Simulation summary

a (001) superlattice of perovskite BaTiO3 and BaSnO3, 1 and 1 cation planes in turn, stress-free, space group Amm2, pseudocubic axes a ≤ b by DFT (LDA) (remark: not checked against measurements) -> lattice constant a 4.042 Å, lattice constant b 4.042 Å, lattice constant c 3.989 Å, volume per formula unit 65.18 Å³, mean bond angle at the anions that join octahedra 175.7 degrees, largest deviation of a cell angle from 90° 0.2 degrees
perovskite-type SrZrO<sub>3</sub> in which gallium replaces 1 of the zirconium atoms and fluorine replaces 1 of the oxygen atoms in 8 formula units, zero-stress geometry in P1, lowest-energy atomic arrangement found, axes chosen so that a<sub>pc</sub> ≤ b<sub>pc</sub> ≤ c<sub>pc</sub> by DFT (PBEsol) (remark: not checked against measurements) -> lattice constant a 4.062 Å, lattice constant b 4.064 Å, lattice constant c 4.087 Å, volume per formula unit 67.47 Å³, mean bond angle at the anions that join octahedra 156.0 degrees, largest deviation of a cell angle from 90° 0.4 degrees
Zn-Hf co-doped h-BN-like AlN (16.7% Zn, 16.7% Hf of cation sites), constrained to be planar, epitaxially strained to the (0001) plane of the wurtzite phase at +3% biaxial strain, single Al<sub>32</sub>Zn<sub>8</sub>Hf<sub>8</sub>N<sub>48</sub> SQS by DFT (LDA) (remark: not checked against measurements) -> lattice constant a 3.288 Å, lattice constant c 4.398 Å
rocksalt-structured AlN with 37.5% of its cation sites taken by Mg and 12.5% by W, fully relaxed, single Al<sub>24</sub>Mg<sub>18</sub>W<sub>6</sub>N<sub>48</sub> SQS by DFT (LDA) (remark: not checked against measurements) -> lattice constant a 4.162 Å
polar o-HfO<sub>2</sub> co-doped with cation-site Y (3.12%) and anion-site H (1.56%), fully relaxed, single Hf<sub>31</sub>YO<sub>63</sub>H SQS by hybrid DFT (HSE06) (remark: not checked against measurements) -> lattice constant a 5.249 Å, lattice constant b 5.041 Å, lattice constant c 5.071 Å
rock-salt ZnO doped with 4.17 at.% Co (cation basis), fully relaxed, single Zn<sub>46</sub>Co<sub>2</sub>O<sub>48</sub> SQS by DFT (r2SCAN) (remark: not checked against measurements) -> lattice constant a 4.266 Å
wurtzite GaN with Zn on 25% of the cation sites and Sn on 25% of the cation sites, stress-free, one quasi-random Ga24Zn12Sn12N48 cell by r²SCAN+rVV10 (remark: not checked against measurements) -> lattice constant a 3.275 Å, lattice constant c 5.318 Å
Be-Ti codoped zincblende AlN with 25% and 25% of the cations replaced, respectively, fully relaxed, single Al<sub>24</sub>Be<sub>12</sub>Ti<sub>12</sub>N<sub>48</sub> SQS by DFT (PBEsol) (remark: not checked against measurements) -> lattice constant a 4.338 Å
rutile TiO2 with 1 Pb for Ti and 2 Ta for Ti in 16 formula units, lowest arrangement found, stress-free, space group P1, the ideal rutile cell's axes a ≤ b by DFT (LDA) (remark: not checked against measurements; the rutile cell can't hold a distortion that may lower it) -> lattice constant a 4.612 Å, lattice constant b 4.620 Å, lattice constant c 2.986 Å, volume per formula unit 31.81 Å³, largest deviation of a cell angle from 90° 0.7 degrees
rock salt Al0.75Sc0.25N with C on 4.17% of the anion sites and O on 4.17% of the anion sites, fully relaxed, single Al<sub>36</sub>Sc<sub>12</sub>C<sub>2</sub>N<sub>44</sub>O<sub>2</sub> SQS by DFT (LDA) (remark: not checked against measurements) -> lattice constant a 4.146 Å
tantalum mononitride (space group P-62m), ε phase by DFT (r2SCAN) -> lattice constant a 5.201 Å, lattice constant c 2.909 Å; vs experimental value: a = 5.191, c = 2.906 Å (ε, hexagonal)